First-principles data

compound & case & theory & remark & result \\
\hline
amorphous Al2O3 with 7.2 OH per nm² & reaction [C5H7O2]* + Ru(tmm)(CO)3 → [C5H7O2]Ru(tmm)(CO)2* + CO (Ru(tmm)(CO)3 = tricarbonyl(trimethylenemethane)ruthenium) at a full inhibitor layer of acetylacetone (enol) (bound by Hacac + OH* → C5H7O2* + H2O; 3.6 per nm²), 1.11 nm² cell, gas at 10 Pa & transition-state theory on ωB97M-V//r2SCAN+rVV10 & not checked against measurements; an unconfirmed saddle; one patch of a glass that a learned potential made; the slab has a lower form; with estimated vibrations & log10 of the net rate per site in s⁻¹ at 150 °C, ignoring competing reactions -15.0; log10 of the net rate per site in s⁻¹ at 250 °C, ignoring competing reactions -12.4; log10 of the net rate per site in s⁻¹ at 350 °C, ignoring competing reactions -10.7 \\
model SiOCH: methylated a-SiO$_{2}$, 2.8 Si-CH$_{3}$ nm⁻², 1.4 OH nm⁻² & reaction O-H* + acetone → O-(acetone·H)*, at a gas pressure of 10 Pa, in a 1.45 nm² simulation cell & transition-state theory on rev-vdW-DF2//r2SCAN+rVV10 & this method missed its lab check on sticking probabilities; one patch of a glass that a learned potential made; the product can fall back, so it assumes a further step that takes 1 s; the slab may have a lower form & log10 of the net rate per site in s⁻¹ at 150 °C, ignoring competing reactions -12.5; log10 of the net rate per site in s⁻¹ at 250 °C, ignoring competing reactions -12.2; log10 of the net rate per site in s⁻¹ at 350 °C, ignoring competing reactions -12.5; log10 of the net rate per site in s⁻¹ at 450 °C, ignoring competing reactions -12.8 \\